{"compound": "amorphous SiO2 with 4.1 OH/nm²", "system": "tricarbonyl(trimethylenemethane)ruthenium adsorbed on a full inhibitor layer of butyl(dimethylamino)dimethylsilane (bound by SiMe2(nBu)(NMe2) + H* → SiC6H15* + C2H7N; 2.1 per nm²), less one molecule per cell,, supercell area of 1.45 nm²", "method": "rev-vdW-DF2//r2SCAN+rVV10", "remark": "not checked against measurements; one patch of a glass that a learned potential made; the slab has a lower form", "molecular adsorption energy (negative if bound) [eV]": -0.57}